Computed values

Formula, Case, Theory, Remark, Arrhenius activation energy of molecular desorption (250 °C) [eV], Log10 of the rate constant of molecular desorption in s⁻¹ (150 °C), Log10 of the rate constant of molecular desorption in s⁻¹ (250 °C), Log10 of the rate constant of molecular desorption in s⁻¹ (350 °C)
amorphous SiO2 with 4.1 OH per 100 Å² of surface, "tris(acetylacetonato)ruthenium adsorbed on a full inhibitor layer of bis(dimethylamino)dimethylsilane (bound by SiMe2(NMe2)2 + H* → SiC4H12N* + C2H7N; 2.1 per nm²), less one molecule per cell,, 1.45 nm² surface unit cell", transition-state theory on rev-vdW-DF2//r2SCAN+rVV10, not checked against measurements; one patch of a glass that a learned potential made; the reference layer relaxed to a lower form; the slab has a lower form; with estimated vibrations, 0.98, 7.6, 9.9, 11.4
amorphous TiO2 with 4.1 OH per nm², "tricarbonyl(trimethylenemethane)ruthenium adsorbed on a full inhibitor layer of acetylacetone (enol) (bound by Hacac + OH* → C5H7O2* + H2O; 2.0 per nm²), 1.46 nm² cell", transition-state theory on rev-vdW-DF2//r2SCAN+rVV10, not checked against measurements; one patch of a glass that a learned potential made; with estimated vibrations, 0.59, 10.6, 11.9, 12.8